Calculated properties

HSE06 run on InCr2Sc6S3 (space group #12) (remark: not the ground state) finished: net spin moment = 0.68 μB/atom
r2SCAN-L run on AlAgAuY (space group #216) finished: density of states N(E) averaged over approximately EF ± 0.2 eV = 0.382 states/eV per atom, mean magnitude of the group velocity on the Fermi surface = 6.872 10⁵ m/s
Tersoff (force field) run on Ge5Si3 (space group #160), under uniaxial strain of -1.2% in the [11-20] direction finished: ΔE vs. the undeformed cell = 1.417 meV per atom, axial stress under uniaxial loading (tensile positive) = -1.739 GPa
PBEsol run on Sn3Ir2Sc3 (space group #189) finished: calculated energy gap = 0.00 eV
LDA (VWN) run on LuSb2O4Cl (space group #123) finished: hole eff. mass (directional harmonic avg.) = 0.813 m_e
HSE06 run on AuIn2 (space group Fm-3m), +1.6% uniaxial strain along [111] (remark: doubtful) finished: ΔE vs. the undeformed cell = -0.174 meV per atom
PBEsol run on NbCd2YO6 (space group #146) finished: elastic stiffness coefficient c13 = 111.3 GPa, elastic stiffness coefficient c33 = 184.5 GPa, elastic stiffness coefficient c44 = 58.84 GPa, Poisson's ratio (Voigt–Reuss–Hill average) = 0.335, polycrystalline P-wave velocity = 6.033 km s⁻¹, S-wave velocity of the polycrystalline material = 3.006 km s⁻¹
PBEsol run on Ni5Fe (space group #189) finished: formation energy from the elements = -0.04 eV atom⁻¹